DFT results

Compound  System  Functional  Remark  Log10 of the surface mass-transport diffusivity δD in cm³/s at 100 °C (along [0-11], stoichiometric crystal)  Log10 of the surface mass-transport diffusivity δD in cm³/s at 300 °C (along [0-11], stoichiometric crystal)  Log10 of the surface mass-transport diffusivity δD in cm³/s at 400 °C (along [0-11], stoichiometric crystal)
Ni adatom on Si-terminated fluorite NiSi2(311)  ideal cut, lowest-energy termination  RPBE + transition-state theory with r2SCAN vibrations  the same calculation in r2SCAN missed its lab check on pure metals' adatoms; its lowest form is Ni on Si's site plus Si adatom; which defect holds an off-stoichiometry is unsure; a lower path may exist; a lower form of the defect may exist; this ideal face wouldn't be stable in equilibrium  -26.5  -20.8  -19.3